Calculated properties

HfZr₄C₄As (No. 139)
functional: SevenNet-l3i5 (machine-learned potential)
E_f: -0.74 eV/atom

intermetallic CdCu (No. 123)
functional: RPA@r2SCAN
remark: doubtful: it includes the strain energy of another functional's geometry
E_f: 0.00 eV/atom

K₂TcFCl₅ (No. 107)
functional: SevenNet-0 (machine-learned potential)
E_f: -1.55 eV/atom

lanthanum silver gold silicide (LaAg₃AuSi₂) (No. 38)
functional: r2SCAN meta-GGA
remark: doubtful: it includes the strain energy of another functional's geometry
E_f: -0.39 eV/atom

intermetallic Ti₄CoAg (No. 123)
functional: r2SCAN meta-GGA
E_f: -0.17 eV/atom

gold germanide (Au₇Ge) (No. 225)
functional: rMS-RPBEl
E_f: 0.03 eV/atom

KTlCdZrS₄ (No. 23)
functional: PET-OMat-S+D3(BJ) (machine-learned potential)
E_f: -1.10 eV/atom

iron indium silicide (Fe₂InSi) (No. 123)
functional: DFT (PBEsol)
E_f: -0.15 eV/atom